Compound & Space group & Case & Theory & Root-mean-square displacement of Cu along one axis at 298 K by r2SCAN [Å] \\
\hline
NbCuSi & Pnma & element: Cu & r2SCAN, harmonic & 0.071 \\